Calculated properties

Calculations on Y2CuSi(001) (Amm2) with r²SCAN+rVV10 yield a surface energy per unit area of 1.0 J m-2.
With r²SCAN+rVV10, we obtain for BaCu2GeS4(10-14) (P3_121) a surface energy per unit area of 0.7 J m-2.
Calculations on Nb3SnH(111) (Ama2) with DFT-r2SCAN yield a surface energy per unit area of 2.1 J m-2.
With r²SCAN+rVV10, we obtain for LiNbO3-type PbZnO3(11-20) a surface energy per unit area of 1.4 J m-2.